Calculated properties

r2SCAN+rVV10 gives Ca2ZnH2 (space group I4/mmm) a mass density of 2.76 g cm⁻³, an E_coh of 2.59 eV/atom and a N(EF) of 0.488 per eV per atom.